P-Ti3AlC(100) on a cubic InAs(110) substrate by r2SCAN+rVV10 with HSE06 band edges (remark: this method failed a lab check: a barrier's change between two metals on one substrate) → n-SBH -0.23 eV, p-SBH 0.52 eV